Computed values

formula  symmetry  case  measured  method  remark  surface energy [J/m²]
AgYSb2  #129  (112) surface  -  DFT (r2SCAN)  -  0.72
Zr5HfSi4  #83  (111) surface  -  DFT (r2SCAN)  -  2.10
Cd3Mg2TeS4  #36  (010) surface  -  DFT (r2SCAN)  -  0.44
AlO(OH)  Pmn21  (010) surface  AlO(OH) (boehmite, Cmcm): mean surface energy 0.5 J/m² (surface enthalpy)  DFT (r2SCAN)  -  0.64
Li4MgAu  P6/mmm  (11-20) surface  -  DFT (r2SCAN)  -  0.69
CdAg2SiTe4  #121  (001) surface  -  r2SCAN+rVV10  may be polar  0.85
ZrNbRh6  P63/mmc  (20-21) surface  -  DFT (r2SCAN)  -  2.54
ZnMg2Te3  #36  (110) surface  -  DFT (r2SCAN)  -  0.30